Computed values

| crystal | space group | case | method | remark | net moment [μB/atom] | experiment |
|---|---|---|---|---|---|---|
| Zn<sub>3</sub>Pt<sub>4</sub>Mn | Pmmm | - | BEEF-vdW | - | 0.57 | - |
| Co<sub>12</sub>LaB<sub>6</sub> | R-3m | - | LDA | - | 0.29 | saturation moment per atom = 0.285 μB (5 K, at 5 T) |
| PtCoMnNb | Pmmm | - | PBEsol | - | 0.41 | - |
| Gd<sub>3</sub>SbO<sub>3</sub> | C2/m | at 5 GPa | r2SCAN | not the ground state | 3.00 | - |
| BiTl2FeO6 | P1 | spins up-up-down | AM05 | - | 0.17 | - |
| Cu<sub>7</sub>Nb | Fm-3m | - | HSE06 | - | 0.32 | - |
| Sn<sub>2</sub>Mn<sub>2</sub>MgO<sub>5</sub> | Cm | - | LDA | not the ground state | 0.97 | - |
| MoCrN<sub>2</sub> | Cm | - | PBEsol | - | 0.00 | - |